Simulation summary

Ni2 Si2 Zr1 (I4/mmm), Fe_Ni, on 1 of 10 sublattice sites
functional: DFT (PBEsol)
electronic DOS in a window of about ±0.4 eV centered on the Fermi energy: 0.606 states/eV per atom

Sc2PAs (R-3m), neutral Li interstitial, 28-atom cell, from the pure elements
functional: TM
remark: doubtful: it includes the strain energy of another functional's geometry
energy of formation: 0.46 eV

P1 S1 Sc4 Se2 (P2/m), S_i^0, 32-atom supercell
functional: HSE06 hybrid DFT
electronic DOS in a window of about ±0.4 eV centered on the Fermi energy: 0.322 states/eV per atom

Rh2 Si1 (Pnma), (100) surface, 8.0-Å-thick slab
functional: r²SCAN+rVV10
WF: 4.52 eV